formula; symmetry; system; theory; result; observed
Zr2CO; #123; -; PBEsol; "density 7.153 g/cm³; mean distance to the nearest neighbour 2.299 Å; lattice constant a 3.260 Å; lattice constant c 4.598 Å; mean distance from the O site to its 6 nearest neighbours 2.303 Å"; -
La4PdCoO8; C2/m; -; PBE; "density 6.660 g/cm³; mean distance to the nearest neighbour 2.147 Å; lattice constant a 13.49 Å; lattice constant b 3.915 Å; lattice constant c 8.124 Å; β of the conventional cell 99.53 °"; -
TaHfSi4; #38; -; PBEsol; "density 8.513 g/cm³; mean distance to the nearest neighbour 2.542 Å; lattice constant a 3.627 Å; lattice constant b 3.609 Å; lattice constant c 14.06 Å; mean distance from the Hf site to its 10 nearest neighbours 2.756 Å"; -
PtNi2RuAl2; P4mm; -; PBE; "density 9.977 g/cm³; mean distance to the nearest neighbour 2.524 Å; lattice constant a 2.844 Å; mean distance from the Ru site to its 14 nearest neighbours 2.816 Å"; -
Sn2GeSiS8; Cmm2; -; PBEsol; "density 3.961 g/cm³; mean distance to the nearest neighbour 2.349 Å; lattice constant a 8.288 Å; lattice constant b 8.326 Å; lattice constant c 7.225 Å; mean distance from the S site to its first shell of neighbours 2.438 Å"; -
antifluorite dicalcium germanide; -; -; r2SCAN; "density 2.750 g/cm³; mean distance to the nearest neighbour 3.106 Å; lattice constant a 7.172 Å; mean distance from the Ca site to its 4 nearest neighbours 3.106 Å"; -
TaMoCSi; #160; -; r2SCAN; "density 9.707 g/cm³; mean distance to the nearest neighbour 2.275 Å; lattice constant a 3.105 Å; lattice constant c 19.48 Å; mean distance from the Mo site to its 3 nearest neighbours 2.107 Å"; -
Pb2Cs2Cl3Br3; #99; -; PBEsol; "density 4.479 g/cm³; mean distance to the nearest neighbour 3.076 Å; lattice constant a 5.749 Å; lattice constant c 11.51 Å"; -
Na3Zr3In2C2; P-4m2; -; r2SCAN; "density 4.975 g/cm³; mean distance to the nearest neighbour 2.475 Å; lattice constant a 4.525 Å; lattice constant c 9.718 Å; mean distance from the Na site to its 2 nearest neighbours 2.436 Å"; -
Ta2HfVC2; #38; at 6 GPa; r2SCAN; "density 12.90 g/cm³; mean distance to the nearest neighbour 2.114 Å; mean distance from the C site to its 12 nearest neighbours 2.639 Å"; -
GeSn3O8; P312; -; r2SCAN; "density 3.473 g/cm³; mean distance to the nearest neighbour 1.845 Å; lattice constant a 5.531 Å; lattice constant c 20.10 Å; mean distance from the Sn site to its 4 nearest neighbours 1.933 Å"; -
zinc-blende magnesium selenide; #216; -; PBEsol; "density 3.276 g/cm³; mean distance to the nearest neighbour 2.571 Å; lattice constant a 5.938 Å; mean distance from the Mg site to its 4 nearest neighbours 2.571 Å"; MgSe (phase not stated): density 4.21 g/cm³
TiAgCo2; #187; -; PBE; "density 8.106 g/cm³; mean distance to the nearest neighbour 2.545 Å; lattice constant a 2.792 Å; lattice constant c 8.303 Å; mean distance from the Ti site to its 12 nearest neighbours 2.627 Å"; -
CdAu2SiSe4; #82; -; PBEsol; "density 7.118 g/cm³; mean distance to the nearest neighbour 2.426 Å; lattice constant a 5.860 Å; lattice constant c 11.55 Å; mean distance from the Au site to its 4 nearest neighbours 2.581 Å"; -
ThPd2H2; P6/mmm; -; r2SCAN; "density 10.93 g/cm³; mean distance to the nearest neighbour 1.991 Å; lattice constant a 4.644 Å; lattice constant c 3.636 Å; mean distance from the Pd site to its 2 nearest neighbours 1.818 Å"; -
WNbS2Te2; P-6m2; -; PBE+D3(BJ); "density 7.943 g/cm³; mean distance to the nearest neighbour 2.615 Å; lattice constant a 3.284 Å; lattice constant c 13.34 Å; mean distance from the Nb site to its 6 nearest neighbours 2.792 Å"; -
Ge5C; #10; -; PBEsol; "density 5.506 g/cm³; mean distance to the nearest neighbour 2.178 Å; lattice constant a 6.507 Å; lattice constant b 3.753 Å; lattice constant c 9.267 Å; β of the conventional cell 90.08 °"; -
TaSn4S9Se; P3m1; -; PBE+D3(BJ); "density 5.158 g/cm³; mean distance to the nearest neighbour 2.564 Å; lattice constant a 3.613 Å; lattice constant c 29.15 Å; mean distance from the Ta site to its 6 nearest neighbours 2.573 Å"; -
copper antimony diselenide (CuSbSe2); #160; -; PBE; "density 5.370 g/cm³; mean distance to the nearest neighbour 2.524 Å; mean distance from the Sb site to its 4 nearest neighbours 2.850 Å"; -
In4SbAs3; #215; -; PBE; "density 5.346 g/cm³; mean distance to the nearest neighbour 2.715 Å; lattice constant a 6.302 Å; mean distance from the Sb site to its 4 nearest neighbours 2.815 Å"; -
Cd4SSeTe2; C2/m; -; LDA; "density 7.255 g/cm³; mean distance to the nearest neighbour 2.788 Å; lattice constant a 13.61 Å; lattice constant b 4.009 Å; lattice constant c 6.950 Å; β of the conventional cell 99.86 °"; -
InMo4Se8; #216; +3% uniaxial strain along [110]; PBEsol; "density 6.879 g/cm³; mean distance to the nearest neighbour 2.495 Å; shortest distance from In to its first shell of neighbours 2.539 Å; longest distance from In to its first shell of neighbours 2.544 Å"; -
AlIn2Sb2As; #44; -; PBEsol; "density 5.253 g/cm³; mean distance to the nearest neighbour 2.613 Å; lattice constant a 4.398 Å; lattice constant b 13.28 Å; lattice constant c 6.226 Å; mean distance from the Al site to its 4 nearest neighbours 2.597 Å"; -
TiZrSe4; #115; -; PBEsol; "density 5.739 g/cm³; mean distance to the nearest neighbour 2.613 Å; lattice constant a 4.499 Å; lattice constant c 6.505 Å; mean distance from the Se site to its 2 nearest neighbours 2.613 Å"; -